Calculated properties

PBEsol gives the (110) surface of LiMoOsAl (F-43m) (10.6 Å film) a density of states within about 0.2 eV of the Fermi energy of 0.645 states/eV per atom. r²SCAN+SOC gives substitutional tin on the molybdenum site in Mo2GaC MAX phase (1-in-16 replacement) a density of states within about 0.4 eV of the Fermi energy of 0.573 states/eV per atom. HSE06 predicts that tetragonal LaCr2Ge2C (P4/mmm, no. 123) (remark: doubtful) has a magnetization M of 0.67 μB/atom. PBEsol predicts that the fergusonite samarium orthoniobate (010) surface (5.5 Å thick) has a magnetization M of 0.83 μB/atom. LDA predicts that the (110) surface of PtAl3 (Pnma) (7.6 Å film) has a workfunction of 4.43 eV. HSE06 gives substitutional sulfur on the phosphorus site (next to 6 Nb) in triclinic Ta3Nb5As3P5 (P1, no. 1) (1-in-10 replacement) (remark: doubtful: it includes the strain energy of another functional's geometry) a substitution energy of -0.01 eV. r²SCAN+SOC gives hafnium on a lattice site in body-centered cubic tantalum metal (1-in-32 replacement) (remark: doubtful: it includes the strain energy of another functional's geometry) a substitution energy of 0.44 eV. HSE06 predicts that B substituting for Zn (site 2 of 4) in Hg3Zn4Te7 (P1) (1 in 8) (remark: doubtful: it includes the strain energy of another functional's geometry) has a substitution energy of 3.82 eV.